B2AsP (Cm) was studied in GFN1-xTB (tight binding), where its cell volume per atom equals 12.5 Å3/atom.

Within DFT-LDA, GeSi₂ (Imma) (-2% biaxial strain in the (001) plane) is found to have a cell volume per atom of 20.0 Å3/atom.

Within r²SCAN+D3(BJ), ordered PtSe₀.₇₅S₁.₂₅ (Pm) is found to have a cell volume per atom of 20.1 Å3/atom.

Within DFT (PBEsol), Ir₂ZnGa (Fm-3m) is found to have a cell volume per atom of 13.5 Å3/atom.